crystal; system; functional; remark; Gibbs energy of the product complex relative to the separated reactants (25 °C) [kJ/mol]
Si–Si bond scission by OH⁻ in water for the silicon model cluster SiH2(OH)–SiH2F; 3 extra explicit H2O, [etchant] = 1 M, associative pathway; LC-ωPBE-D3(BJ)/SMD//B3LYP-D4; this method missed its lab check; -89.4
the aqueous cleavage of the Si-O bond of Si(OH)2F-OSi(OH)3 (a cluster model of SiO2) by HF; 3 further explicit waters, etchant at 1 mol/L, associative path; DLPNO-CCSD(T)/CBS//B3LYP-D4 plus ωB97M-V/SMD solvation; this method missed its lab check; 15.9
the aqueous cleavage of the Si-O bond of Si(OSi(OH)3)2F-OSi(OH)3 (a cluster model of SiO2) by HF; 3 further explicit waters, etchant at 1 mol/L, associative path; ωB97M-V/C-PCM//B3LYP-D4; this method missed its lab check; 16.6
Si-Si dimer bond cleavage by aqueous HF2⁻ at Si(OH)-Si in the H-terminated nine-atom Si(100) cage cluster model of silicon; 3 extra explicit H2O, [etchant] = 1 M, associative pathway; LC-ωPBE-D3(BJ)/SMD//B3LYP-D4; this method missed its lab check; -62.4
H3O⁺-assisted cleavage of the Ge–O bond by HF in water for the Ge(OH)F2-OGe(OH)3 cluster model of GeO2; associative reaction path, 1 M etchant as a preformed complex, 3 added explicit waters; LC-ωPBE-D3(BJ)/SMD//B3LYP-D4; this method missed its lab check; 8.4
aqueous cleavage of the Si-Si bond of Si(SiH3)(PH2)(OH)-SiH3 (a cluster model of silicon with phosphorus) by OH⁻; 3 extra explicit H2O, [etchant] = 1 M, associative pathway; ωB97M-V/SMD//B3LYP-D4; this method missed its lab check; -107.3
Si–H bond scission by OH⁻(aq) in the Si(OSiH3)3–H cluster representing the native oxide of Si; 3 extra explicit H2O, [etchant] = 1 M, associative pathway; PBE0-D3(BJ)/SMD//B3LYP-D4; this method missed its lab check; -98.5
wet-etch reaction in which aqueous F⁻ breaks the Si-Si bond of silicon modeled as a Si(OH)3-SiH3 cluster; no further explicit waters, etchant at 1 mol/L, associative path; LC-ωPBE-D3(BJ)/SMD//B3LYP-D4; "this method missed its lab check; with so few waters the separated reactants lie too high, so the etchant seems too reactive"; -122.8
aqueous cleavage of the Sn-O bond of Sn(CH3)(OH)2-OSn(OH)2CH3 (a cluster model of a tin-oxo resist) by H2O2 (keeping its O-O bond); 3 additional explicit waters, etchant concentration 1 mol/L, via initial coordination of the entering group to the metal; ωB97M-V/SMD//B3LYP-D4; "this method missed its lab check; includes the metal's uptake of water; the metal may hold too few waters; forms with a further bridge, which can be much lower, were left out"; 7.3
breaking of the silicon–germanium bond of Si(OSiH3)3-GeH3, a cluster mimicking SiGe covered by its native oxide, by the HF2⁻ ion in water; 3 extra explicit H2O, [etchant] = 1 M, associative pathway; LC-ωPBE-D3(BJ)/SMD//B3LYP-D4; this method missed its lab check; -80.3
aqueous oxidation of the Si-Si bond of SiF-Si across the dimer of a nine-atom cage cut from Si(100) and capped with H (a cluster model of silicon) by HO2⁻; 1 M etchant, +3 explicit H2O, multi-step oxidation; ωB97M-V/SMD//B3LYP-D4; this method missed its lab check; -527.9
Si nitride Si-N scission by HF (Si(NH2)2F-NHSiH3 cluster, aqueous phase); 1 further explicit water, etchant at 1 mol/L, associative path; r²SCAN-D4/SMD//B3LYP-D4; this method missed its lab check; -89.1
reaction of the F⁻ anion with Si(GeH3)(OH)2–GeH3 (model compound for SiGe) that cleaves the Si–Ge linkage in water; 3 extra explicit H2O, [etchant] = 1 M, associative pathway; DLPNO-CCSD(T)/CBS//B3LYP-D4 plus ωB97M-V/SMD solvation; this method missed its lab check; -68.5
splitting of GeF3-OSiH3 (model cluster for the oxide of SiGe) at its Ge–O bond with HF2⁻ as the etchant in aqueous medium; 3 extra explicit H2O, [etchant] = 1 M, associative pathway; PBE0-D3(BJ)/SMD//B3LYP-D4; this method missed its lab check; -78.0
aqueous cleavage of the Si-N bond of Si(OSi(OH)3)(OH)2-NHSiH3 (a cluster model of nitride with silica on it) by HF2⁻; 3 extra explicit H2O, [etchant] = 1 M, associative pathway; r²SCAN-D4/SMD//B3LYP-D4; this method missed its lab check; -57.3
breaking of the In-O bond in a cluster model of In2O3, In(OH)2(H2O)-OIn(OH)2(H2O), by aqueous H2O2 along a pathway that preserves the latter's O-O bond; 3 additional explicit waters, etchant concentration 1 mol/L, via initial coordination of the entering group to the metal; PBE0-D3(BJ)/SMD//B3LYP-D4; "this method missed its lab check; includes the metal's uptake of water; the metal may hold too few waters; forms with a further bridge, which can be much lower, were left out"; -10.4
the aqueous cleavage of the Si-F bond of Si(OH)F2-F by acid hydrolysis with H3O⁺; 3 further explicit waters, etchant at 1 mol/L, associative path; PBE0-D3(BJ)/SMD//B3LYP-D4; "this method missed its lab check; probably too high, as the hydronium must stay beside the bond"; 52.9
the aqueous cleavage of the Si-N bond of Si(NH2)3-NHSi(NH2)3 (a cluster model of silicon nitride) by H3PO4; 3 further explicit waters, etchant at 1 mol/L, associative path; ωB97M-V/SMD//B3LYP-D4; this method missed its lab check; -105.7
reaction Si(OH)3-OZr(OH)3 + HF2⁻ (aqueous Si–O cleavage, Zr silicate cluster model); 3 extra explicit H2O, [etchant] = 1 M, associative pathway; PBE0-D3(BJ)/SMD//B3LYP-D4; "this method missed its lab check; includes the metal's uptake of water; the metal may hold too few waters; forms with a further bridge, which can be much lower, were left out"; -26.8
aqueous cleavage of the Hf-O bond of Hf(OH)3-OTi(OH)3 (a cluster model of doped or mixed HfO2) by H2O2 (keeping its O-O bond); 3 additional explicit waters, etchant concentration 1 mol/L, via initial coordination of the entering group to the metal; PBE0-D3(BJ)/SMD//B3LYP-D4; "this method missed its lab check; includes the metal's uptake of water; the metal may hold too few waters; forms with a further bridge, which can be much lower, were left out"; -10.7
aqueous Ga-O scission with H3PO4 as the etching species (GaF2(H2O)-OGa(OH)2(H2O) cluster for Ga2O3); 3 additional explicit waters, etchant concentration 1 mol/L, via initial coordination of the entering group to the metal; r²SCAN-D4/SMD//B3LYP-D4; "this method missed its lab check; includes the metal's uptake of water; the metal may hold too few waters; forms with a further bridge, which can be much lower, were left out"; -32.5
aqueous wet-etch step in which two HF together break the Si-Ge bond of the SiGe model Si(GeH3)(OH)2-GeH3; associative reaction path, 1 M etchant as a preformed complex, 3 added explicit waters; LC-ωPBE-D3(BJ)/SMD//B3LYP-D4; this method missed its lab check; -85.3
the aqueous cleavage of the Ge-Si bond of Ge(SiH3)(OH)2-SiH3 (a cluster model of SiGe) by HF2⁻; no further explicit waters, etchant at 1 mol/L, associative path; PBE0-D3(BJ)/SMD//B3LYP-D4; "this method missed its lab check; with so few waters the separated reactants lie too high, so the etchant seems too reactive"; -16.4
reaction of the F⁻ anion with SiH2(GeH3)–GeH3 (model compound for SiGe) that cleaves the Si–Ge linkage in water; 3 extra explicit H2O, [etchant] = 1 M, associative pathway; ωB97M-V/C-PCM//B3LYP-D4; this method missed its lab check; -16.8